Computed values

| Crystal | Symmetry | System | Theory | Remark | Result |
|---|---|---|---|---|---|
| ZnO (zinc(II) oxide) | - | Cu-for-Zn substitution | r2SCAN with HSE06 band edges | - | unpaired electron count at charge +1 2; unpaired electron count at charge 0 1 |
| CdMg₂O₃ | Cc | (0 1 0) facet, MgCdO-terminated, with O beneath, from the bulk band edges | DFT-HSE06 | - | IP 6.6 eV |
| tetragonal scheelite lutetium niobate | - | Mn-for-Nb substitution | r2SCAN with HSE06 band edges | - | zero-phonon energy for hole capture at a centre of charge -1 2.72 eV; relaxation energy for hole capture in charge state -1 1.19 eV; average vibrational quantum for hole capture by a center of charge -1 58 meV; lower-bound estimate of the Huang–Rhys parameter S for hole trapping in charge state -1 20.4; classical NMP hole-capture barrier (initial charge state -1) 0.49 eV; luminescence band maximum for radiative capture of a hole by the defect with charge -1 1.52 eV |
| AsCs₃Se₄ | Pnma | (0 0 1) facet, Se-terminated, with 2 Cs beneath | r2SCAN+rVV10 | - | displacement of surface selenium atoms away from the middle of the slab 0.09 Å |
| ferroelectric orthorhombic zirconium oxide | - | B-for-O substitution, Wyck. 4a, frac. coords. 0.23 0.96 0.75 | r2SCAN with HSE06 band edges | further charges may be stable | 300 K emission peak width (FWHM) for capture of a VBM hole by the +1 charge state 0.60 eV |
| NiO₈P₂SrZn | P-1 | (0 1 -1) facet, terminated by 2 O, with O beneath | r2SCAN+U | - | offset of occupied surface levels above the VB edge 0.46 eV; lowest empty surface level below the bottom of the conduction band 0.10 eV; tensile surface stress τ averaged over in-plane directions 0.8 N/m |
| Sn0.619Hf0.381O2 | P42/mnm | random alloy | DFT-r2SCAN | - | mean Sn–O NN distance 2.07 Å; mean Hf–O NN distance 2.09 Å |
| SrNb6O16 | Amm2 | (010) surface, ending in Nb2O2 over O, from the bulk band edges | DFT-r2SCAN | - | IP 6.4 eV |